First-principles data

Task: estimate the r2SCAN+rVV10 result for Fd-3m MgAl2O4(110) on P-4m2 InGaAs2(112) [zincblende (110)].
Answer: W_sep 1.14 J/m^2, minimum interfacial distance 1.94 Å and potential step due to the interface dipole -0.303 eV

Q: What does r2SCAN+rVV10 give for iridium (111) on yttrium orthovanadate (110) (zircon structure) (remark: this method failed a lab check: a work of adhesion's change between two substrates)?
A: The W_sep is 1.02 J/m^2, the effective work of adhesion min(W_sep, 2γ_metal) is 1.02 J/m^2 and the wetting angle is 130 degrees.

Task: estimate the r2SCAN+rVV10 result for calcium zirconate (100)/barium stannate (110), fit 3.
Answer: W_sep 3.02 J/m^2, minimum interfacial distance 2.07 Å and potential step due to the interface dipole -0.101 eV

Task: estimate the r2SCAN+rVV10 result for F-43m LiAlSi(110) on F-43m ZnTe(110).
Answer: W_sep 1.36 J/m^2, minimum interfacial distance 2.42 Å and potential step due to the interface dipole -0.413 eV